Calculated properties

PBEsol+D3(BJ) gives S3Sr4Te (space group No. 221) a polycrystalline longitudinal sound velocity of 4.719 km/s, an isotropic aggregate VS of 2.759 km/s and a Debye temperature (elastic) of 299.5 K.
DFT-PBEsol gives O6Ra2SbSc (space group No. 225) a polycrystalline longitudinal sound velocity of 5.724 km/s, an isotropic aggregate VS of 3.355 km/s and a Debye temperature (elastic) of 456.7 K.
DFT-PBEsol gives CrNbTe5 (space group No. 11) a polycrystalline longitudinal sound velocity of 2.959 km/s, an isotropic aggregate VS of 1.653 km/s and a Debye temperature (elastic) of 184.7 K.
MACE-MPA-0+D3(BJ) (machine-learned potential) gives InGa3AlAs3Sb2 (space group Cm) a polycrystalline longitudinal sound velocity of 4.227 km/s, an isotropic aggregate VS of 2.202 km/s and a Debye temperature (elastic) of 247.3 K.
MACE-MPA-0 (machine-learned potential) gives Cu3CoSe4 (space group P-43m) a polycrystalline longitudinal sound velocity of 2.883 km/s, an isotropic aggregate VS of 1.634 km/s and a Debye temperature (elastic) of 193.4 K.
DFT-PBEsol predicts that C3Sc4 (space group No. 220) has a polycrystalline longitudinal sound velocity of 7.534 km/s, an isotropic aggregate VS of 4.366 km/s and a Debye temperature (elastic) of 614.3 K.
SevenNet-0 (machine-learned potential) gives Ca3InO (space group No. 221) a polycrystalline longitudinal sound velocity of 5.039 km/s, an isotropic aggregate VS of 2.890 km/s and a Debye temperature (elastic) of 335.7 K.
DFT-PBEsol gives Pb2SiGeO6 (space group Fm-3m) a polycrystalline longitudinal sound velocity of 6.179 km/s, an isotropic aggregate VS of 3.575 km/s and a Debye temperature (elastic) of 535.7 K.